First-principles data

Calculations on Sn at the In position (Sn(In)) (6-fold site) in tetragonal In3S4 [No. 141] (1 out of 12) with rev-vdW-DF2 (remark: doubtful: it includes the strain energy of another functional's geometry) yield an energy of substitution of 0.26 eV. Calculations on the (10-10) surface of D019 TiCo3 [P63/mmc] (8.7 Å film) with PBEsol yield a surface formation energy of 2.63 J m-2. Calculations on a neutral O vacancy defect (Vac(O)) (site 1 of 6) in rhombohedral GaO6ScZn3 [No. 160] (calculated in a cell of 33 atoms) with HSE06 yield a computed widest band gap in the vicinity of the Fermi level of 2.954 eV and a computed gap between the highest occupied and lowest unoccupied levels of 2.954 eV. With r2SCAN, we obtain for Cl at the O position (Cl(O)) in tetragonal Ge2MnOS6Sr2 [No. 113] (1 out of 4) (remark: not the ground state) a unit-cell edge length a of 9.662 Å, a c of 6.221 Å, a mean distance between the dopant and its 2 nearest neighbours of 2.396 Å and a change in average atomic volume of 2.526 %. Calculations on tetragonal Al2Cu2Pd2TiZr [No. 115] with r2SCAN yield an average volume per atom of 15.0 Å3/atom. Calculations on hexagonal C2InSiZr4 [No. 187] with PBEsol yield an enthalpy of formation of -0.82 eV/atom. With mBEEF, we obtain for the (010) surface of CsRbO2Cl [Cm] (9.7 Å film) (remark: doubtful: it includes the strain energy of another functional's geometry) a surface formation energy of 0.20 J m-2. With r2SCAN, we obtain for Bi substituting for Si (site 3 of 6) in Sn3GeSi6 [Cm] (1 in 18) a computed gap between the highest occupied and lowest unoccupied levels of 0.000 eV. With r2SCAN, we obtain for cubic Bi3LiO12Sr4 [No. 229] an average volume per atom of 14.6 Å3/atom. Calculations on a neutral Al vacancy defect (Vac(Al)) in trigonal AlBaGa [No. 156] (calculated in a cell of 54 atoms) with HSE12s yield an average DOS within approximately ±0.4 eV of the Fermi level of 0.524 states/eV per atom. With vdW-DF, we obtain for Zr at the Ba position (Zr(Ba)) (4-fold site) in palmierite-type Ba3Nb2O8 [No. 166] (1 out of 6) (remark: doubtful: the moment doesn't fit the electron count, so bands are partly filled on this k-mesh) a total spin moment ms of the cell of 0.884 Bohr magnetons and a largest atomic spin magnetic moment of 0.387 Bohr magnetons. Calculations on a (001)-oriented surface of tetragonal AlZr4 [No. 87] (slab thickness = 4.2 Å) with PET-OMAD-S (machine-learned potential) yield a surface formation energy of 1.40 J m-2. With r2SCAN, we obtain for orthorhombic AlGaIr2O8 [No. 44] an enthalpy of formation of -1.61 eV/atom. With r2SCAN, we obtain for a neutral P vacancy defect (Vac(P)) in tetragonal BaCu5P2Pd [No. 123] (calculated in a cell of 36 atoms) an average DOS within approximately ±0.4 eV of the Fermi level of 0.313 states/eV per atom. Calculations on a neutral C vacancy defect (Vac(C)) in hexagonal AsC2Hf4Sn [No. 187] (calculated in a cell of 32 atoms) with r2SCAN yield a mean radial displacement of the defect's first coordination shell (positive outward) of 0.069 Å and a maximum atomic displacement in the host lattice of 0.072 Å. Calculations on monoclinic Al4GaInSb6 [No. 6] with HSE06 yield a computed widest band gap in the vicinity of the Fermi level of 1.361 eV and a computed gap between the highest occupied and lowest unoccupied levels of 1.361 eV.